Compound & Functional & Remark & ΔE_f [eV per atom] \\
\hline
Ge12Sb12Se76 glass & r2SCAN+D3 & a learned potential made the glass & -0.092 \\
(SiO2)0.793(Al2O3)0.117(MgO)0.089 glass & r²SCAN & a learned potential made the glass & -2.935 \\
Si0.91Ti0.09O1.24N0.507 glass & r²SCAN & a learned potential made the glass & -2.298 \\
(Al2O3)0.527(SrO)0.382(SiO2)0.092 glass & r²SCAN & a learned potential made the glass & -3.182 \\
Ga11Ge21Te33.3Se34.7 glass & r2SCAN+D3 & a learned potential made the glass & -0.172 \\
Si0.62Al0.38O1.362N0.299 glass & r²SCAN & a learned potential made the glass & -2.579 \\
Ga14Si9Te10S67 glass & r2SCAN+D3 & a learned potential made the glass & -0.358 \\
(SiO2)0.953(Sc2O3)0.047 glass & r²SCAN & a learned potential made the glass & -2.945 \\